Simulation summary

2-atom Al cluster on β-Si3N4(10-10) with 4.5 NH2 and 4.5 NH per nm², lowest form found, unreacted with the surface; PBEsol (remark: the same calculation in r2SCAN+rVV10 missed its lab check; may include a change of the surface itself); binding energy per atom against isolated adatoms (positive if bound): 0.52 eV; energy to detach one atom as an isolated adatom: 1.05 eV
cluster of 6 Mn atoms on the bare GaAs(110) surface, lowest form found, unreacted with the surface; PBEsol (remark: the same calculation in r2SCAN+rVV10 missed its lab check; a larger cell may hold a lower, longer shape; rests on an intact structure that is metastable against reacting with the surface; its magnetic state differs between methods; the flat form isn't level); binding energy per atom against isolated adatoms (positive if bound): 0.39 eV; binding energy per atom against free atoms (positive if bound): 2.98 eV; energy to split into adsorbed clusters of 3 and 3 atoms: 0.14 eV
In_5 on single-layer MoTe2, lowest form found, unreacted with the surface; rev-vdW-DF2 (remark: the same calculation in r2SCAN+rVV10 missed its lab check); binding energy per atom against isolated adatoms (positive if bound): 0.52 eV; energy to detach one atom as an isolated adatom: 0.54 eV; binding energy per atom against free atoms (positive if bound): 1.70 eV; energy to split into adsorbed clusters of 3 and 2 atoms: 1.33 eV
a 2-atom In cluster on monolayer 1T-PtSe2, lowest form found, unreacted with the surface; r2SCAN+rVV10 (remark: this method missed its lab check); binding energy per atom against isolated adatoms (positive if bound): 0.01 eV; energy to detach one atom as an isolated adatom: 0.02 eV; binding energy per atom against free atoms (positive if bound): 1.83 eV
a 4-atom Sb cluster on monolayer 1T-HfS2, lowest form found, unreacted with the surface; rev-vdW-DF2 (remark: the same calculation in r2SCAN+rVV10 missed its lab check); binding energy per atom against isolated adatoms (positive if bound): 1.77 eV; energy to detach one atom as an isolated adatom: 2.50 eV; binding energy per atom against free atoms (positive if bound): 2.56 eV; energy to split into adsorbed clusters of 2 and 2 atoms: 2.82 eV
adsorbed 6-atom Cu cluster on hydroxylated monoclinic-phase HfO2(-111) carrying 2.3 terminal and 2.3 bridging OH per nm², lowest form found, unreacted with the surface; PBEsol (remark: the same calculation in r2SCAN+rVV10 missed its lab check); binding energy per atom against isolated adatoms (positive if bound): 1.28 eV
a 5-atom Sb cluster on Si(100)-(2×1), with one H on each dimer atom, lowest form found, unreacted with the surface; PBEsol (remark: the same calculation in r2SCAN+rVV10 missed its lab check; rests on an intact structure that is metastable against reacting with the surface); binding energy per atom against isolated adatoms (positive if bound): 1.67 eV; energy to detach one atom as an isolated adatom: 1.15 eV; energy to split into adsorbed clusters of 3 and 2 atoms: 2.44 eV
a 6-atom Mg cluster on α-cristobalite SiO2(101) with 4.9 F per nm², lowest form found, unreacted with the surface; PBEsol (remark: the same calculation in r2SCAN+rVV10 missed its lab check); binding energy per atom against isolated adatoms (positive if bound): 0.47 eV; energy to detach one atom as an isolated adatom: 0.61 eV; energy per atom relative to the bulk metal: 1.19 eV; binding energy per atom against free atoms (positive if bound): 0.52 eV; energy to split into adsorbed clusters of 4 and 2 atoms: 0.95 eV; energy to split into adsorbed clusters of 3 and 3 atoms: 1.53 eV